Computed values

r2SCAN+rVV10 run on Ge2Te2Se(150) surface (space group Cmc2_1) finished: surface energy = 0.30 J/m²
HSE06 run on CuGaOSe (space group P21/c) finished: theoretical band gap = 1.32 eV
a search for surface states (r2SCAN) run on Cd3BeS4 (space group I-42m) (remark: may differ on a face or cut of like energy) finished: theoretical reach of empty surface states into the gap = 0.00 eV, theoretical reach of filled surface states into the gap = 0.00 eV, theoretical part of the gap that surface states fill = 0.00 eV
r2SCAN run on Re2B3(10-12) surface (space group P6_3/mmc) finished: surface energy = 3.77 J/m²
G₀W₀@r2SCAN (with r2SCAN's spin-orbit coupling added) run on 4H-SnS2 finished: theoretical least direct gap by G0W0 with spin-orbit coupling = 2.41 eV, theoretical excess of the least direct gap over the band gap by G0W0 with spin-orbit coupling = 0.27 eV
r2SCAN run on Cu7Al(111) surface (space group Fm-3m) finished: surface energy = 1.54 J/m²
r2SCAN run on CaCu4P3 (space group P4/mmm) finished: bulk modulus = 111 GPa
r2SCAN+rVV10 run on LiGaMo2O8 (space group P-1) finished: electrons' distance to the next band at their edge = 0.39 eV, holes' least distance to the next band, among the states near their edge = 0.02 eV, hole mass in the lightest direction = 7.45 mₑ, hole mass in the heaviest direction = 20.35 mₑ, distance from the holes' edge to the other spin's = 0.00 eV, holes' distance to the next band at their edge = 0.15 eV
r2SCAN run on KNd2NbO6 (space group P2_1/c) finished: density = 5.55 g/cm³, energy above competing phases = 91 meV/atom
LDA run on TaTe2 (space group P63/mmc) finished: density = 9.52 g/cm³, energy above competing phases = 50 meV/atom, states at Fermi level = 1.14 per eV per atom [expt.: TaTe2 (phase not stated): density 9.4 g/cm³ (monoclinic)]
r2SCAN+rVV10 run on Rb4AuS (space group R-3m) finished: theoretical band gap = 0.00 eV
r2SCAN+rVV10 run on Zn2SnO4 (space group P4_122) finished: shear modulus = 64 GPa, Young's modulus = 172 GPa
r2SCAN run on Sm3Cu4Sn4(011) surface (space group Immm) finished: surface energy = 1.00 J/m²
r2SCAN run on ThCoGe (space group Pnma) finished: volume = 19.2 Å³ per atom
r2SCAN run on ZnAlBS4 (space group I-4) finished: formation energy = -0.89 eV per atom
r2SCAN run on Y4As3S (space group I4/mmm) finished: shear modulus = 60 GPa, Young's modulus = 146 GPa
G0W0 with the Bethe-Salpeter equation (from r2SCAN) run on monoclinic Ga2O3 (remark: estimated for the indirect exciton, with the direct one at 4.68 eV) finished: theoretical optical gap by G0W0 and the Bethe-Salpeter equation = 4.59 eV [expt.: band gap 4.8 eV (β, 298 K)]
r2SCAN+U run on Mn2Fe3W(PO4)6 (space group R3), neutral V_O defect, in the oxygen-rich limit finished: formation energy = 4.49 eV
r2SCAN+rVV10 run on Ag3VS4 (space group P-43m) finished: density = 4.02 g/cm³, energy above competing phases = 58 meV/atom, cohesive energy = 3.76 eV/atom
r2SCAN run on Zn2SiO4 phase III(011) surface finished: surface energy = 0.88 J/m²
r2SCAN run on CaGaAlSe4 (space group P4/nbm) finished: bulk modulus = 37 GPa
r2SCAN run on Ta3C (space group C2/m) finished: density = 15.31 g/cm³, energy above competing phases = 86 meV/atom, cohesive energy = 8.31 eV/atom, states at Fermi level = 0.43 per eV per atom
r2SCAN run on Sc4NiIr3(116) surface (space group I4/mmm) finished: surface energy = 1.97 J/m²
r2SCAN run on La2Zn2O5(11-2) surface (space group C2/c) (remark: may be polar) finished: surface energy = 0.97 J/m²
r2SCAN run on SrCaSi (space group Pnma), (100) surface finished: ionization potential = 2.23 eV
HSE06 run on Nowotny–Juza LiZnP finished: theoretical least direct gap = 2.51 eV, density = 3.65 g/cm³, energy above competing phases = -129 meV/atom
r2SCAN+rVV10 run on 1:2 ordered perovskite Ba3CaNb2O9 finished: volume = 14.6 Å³ per atom
HSE06 run on Aurivillius-phase CaBi2Ta2O9 (space group Cmc2_1) finished: theoretical band gap = 4.27 eV
r2SCAN run on HfTi2N3(103) surface (space group Immm) (remark: on (103), O next to Hf, H to Hf and N) finished: barrier to splitting adsorbed H2O in r2SCAN = 0.18 eV, transition-state energy for splitting H2O in r2SCAN = -0.57 eV
r2SCAN run on Mn2Al3 (space group P4_132) finished: shear modulus = 62 GPa, Young's modulus = 149 GPa
BEEF-vdW, on RPBE's structures run on NdZnGa(10-12) surface (space group P6_3mc) finished: adsorption energy of H by BEEF-vdW = -0.60 eV, adsorption energy of CO by BEEF-vdW = -1.06 eV, adsorption energy of H less that of CO by BEEF-vdW = 0.45 eV
r2SCAN+rVV10 run on Dy3Ag6Sn5 (space group Immm) finished: volume = 21.9 Å³ per atom